## C15H13ClN2S [P-1]
r2SCAN+rVV10 results
formation energy: -0.02 eV/atom

## IrBr2Cl2 [P2/m]
HSE results
calculated band-gap energy: 0.39 eV

## Y3Pt3Al8 [C2/m]
r²SCAN results
imaginary dielectric function ε2 (interband only) at 0.5 eV: 64
imaginary dielectric function ε2 (interband only) at 0.75 eV: 40
imaginary dielectric function ε2 (interband only) at 1 eV: 36
imaginary dielectric function ε2 (interband only) at 1.25 eV: 35
imaginary dielectric function ε2 (interband only) at 1.5 eV: 30
imaginary dielectric function ε2 (interband only) at 2 eV: 20

## Hf2AlSi2 [Immm]
r²SCAN results
shear elastic modulus: 88.0 GPa
E: 220 GPa
lateral contraction ratio ν: 0.25
D_calc: 8.81 g cm⁻³
bulk modulus B: 147 GPa
universal elastic anisotropy index: 0.49